First-principles data

Within DD-PBE0, Ba₂LaSbO₆ (R3̄) is found to have a calculated minimum direct band gap of 6.673 eV.

Mg7S2Se3Te2 (R3m) (+2% biaxial strain in the (0001) plane) was studied in PBEsol (remark: without LO-TO splitting), where its highest optical phonon frequency at Γ equals 374 cm-1.

Within HSE12s, intermetallic Pt₃Ag₂Cu (P3̄m1) (-2% [112̄0] uniaxial strain) is found to have an average volume per atom of 15.1 Å^3/atom.

intermetallic Hf₂TiMnAl₃ (P6mm) was studied in PBEsol, where its average volume per atom equals 16.3 Å^3/atom.

Within optB88-vdW, InGa₃AsSb₃ (Cm) (at 6 GPa) is found to have an electronic DOS in a window of about ±0.2 eV centered on the Fermi energy of 0.365 states/eV per atom.

Within GW (G0W0 from PBEsol), hexagonal close-packed Al (remark: doubtful: the k-mesh, or the interpolation on it, may be too coarse) is found to have an electronic DOS in a window of about ±0.2 eV centered on the Fermi energy of 0.410 states/eV per atom.

Within r²SCAN+D3(BJ)-ATM, HfSeTe (P3m1) is found to have an average volume per atom of 28.3 Å^3/atom.

Within r²SCAN-L, hexagonal Mn₃Ge is found to have a magnetic moment per atom of 2.38 μB/atom. As measured, Mn3Ge (D0_22, I4/mmm) has a saturation moment per atom of 0.23 μB (298 K, composition Mn3.4Ge).

Within PBEsol+SOC, MgTe (magnesium telluride) (Fm3̄m) (at 1 GPa) is found to have a calculated VBM–CBM gap of 0.16 eV. As measured, MgTe (phase not stated) at ambient pressure has a band gap of 3.49 eV.

Ga₃AlAsSb₃ (Pmm2) (+1.2% isotropic strain within the (100) plane) was studied in SCAN0, where its calculated VBM–CBM gap equals 1.31 eV.

Ba₂TiSnO₆ (barium titanium tin oxide) (Fm3̄m) was studied in HSE06+BSE, where its electron–hole binding energy of the lowest direct excitonic state equals 0.736 eV and its 589 nm refractive index with excitonic contributions included equals 2.289.

Within PET-OMAD-S+D3(BJ) (machine-learned potential), MgCdZn₂O₄ (magnesium cadmium zinc oxide) (Pmm2) is found to have a bulk elastic modulus of 130 GPa.

Within PBEsol, Cu₂YGaSe₄ (copper yttrium gallium selenide) (I4̄2m) is found to have an average volume per atom of 23.4 Å^3/atom.

YNi₂Si₂ (yttrium nickel silicide) (I4/mmm) was studied in PET-OMAD-S (machine-learned potential) (remark: without LO-TO splitting), where its highest optical phonon frequency at Γ equals 382 cm-1.

Within r2SCAN, MgLu₂SiO₆ (R3̄) is found to have a lowest zone-center optical phonon frequency (negative if imaginary) of 89.49 cm-1.

CdPbF₆ (cadmium lead fluoride) (R3̄) (-1.5% isotropic strain within the (0001) plane) was studied in HSE06 (remark: doubtful: it relaxed to a cell whose proportions differ from the given one's by over 8%), where its lowest zone-center optical phonon frequency (negative if imaginary) equals 76.68 cm-1.